Computed values

With SG4, we obtain for H6IrLi2Na (P-3m1) (remark: doubtful) a hole effective mass (harmonic mean over directions) of 2.188 m₀. With BLYP, we obtain for Cs2H5In (P4/mmm) (-1% [110] uniaxial strain) a hole effective mass (harmonic mean over directions) of 0.855 m₀. Calculations on SeS (selenium monosulfide) (P1) (biaxially strained by +3% in the (001) plane, cell otherwise fixed) with GLLB-SC (remark: doubtful) yield a hole effective mass (harmonic mean over directions) of 1.040 m₀. With r2SCAN+rVV10, we obtain for C22F14 (P21/c) (-3% biaxial strain in the (010) plane) a hole effective mass (harmonic mean over directions) of 2.342 m₀.